Simulation summary

Crystal	Symmetry	Case	Functional	Remark	Result
hexagonal tantalum vanadium nitride TaVN₂	P-6m2, No. 187	neutral vanadium vacancy, cell size N_atoms = 36	PBEsol	-	mean radial shift ⟨Δr⟩ of the defect's first neighbours (negative if inward) 0.117 Å; largest displacement of a host atom 0.166 Å
trigonal CdO₄S₂Zn₅	P3m1, No. 156	-	LDA	-	density ρ 5.511 g cm⁻³; mean nearest-neighbor separation 2.021 Å; lattice constant a 3.421 Å; lattice parameter c 16.86 Å; average bond length from O to its 4 closest atoms 2.046 Å; average bond length from S to its 4 closest atoms 2.232 Å
hexagonal FeTe	P63/mmc	(10-10) surface, 14.3 Å film	PBE	-	surface energy 0.6 J m-2
trigonal Mo₃Se₂Te₆W	P3m1, No. 156	Sb at the Te position (site 4 of 6), 1 out of 18	rev-vdW-DF2	-	lattice constant a 3.473 Å; lattice parameter c 27.49 Å; ⟨d⟩ from the doped site to its 3 NNs 2.776 Å; change in average atomic volume -0.615 %
orthorhombic BaO₂S₂SrZn₂	Amm2, No. 38	-	PBEsol	-	bulk modulus 71 GPa
tetragonal RuIr intermetallic	P4/mmm, No. 123	-	PBE	-	lattice constant a 2.710 Å; lattice parameter c 3.845 Å; density ρ 17.25 g cm⁻³; mean nearest-neighbor separation 2.710 Å; smallest interatomic separation 2.710 Å
CsCrCl3	C2/m	(100) surface, 6.2 Å film	PBEsol	not the ground state	valence band maximum below the vacuum level 3.1 eV
monoclinic Co₂AgCu intermetallic	Cm, No. 8	(010) surface plane, film 7.7 angstroms in thickness	PBEsol	-	magnetization M 0.8 μB/atom
tetragonal cobalt phosphide Co₂P	I4/mmm, No. 139	neutral P vacancy, +1.5% biaxial (001) strain, 24-atom supercell, Co-rich conditions	PET-OMat-S (machine-learned potential)	-	formation energy 3.9 eV
monoclinic Ba₂GeSSe₂Te	Pm, No. 6	-	PBEsol	-	direction-averaged hole mass mh (harmonic mean) 0.407 m0
TiO2-II	Pbcn	neutral Ti vacancy, 24-atom cell	rSCAN	-	total magnetization of the cell 4 Bohr magnetons; maximum local spin moment 0.662 Bohr magnetons
orthorhombic CN₄Si₂	Aea2, No. 41	(100) surface plane, film 8.3 angstroms in thickness	PBEsol	-	surface energy 1.3 J m-2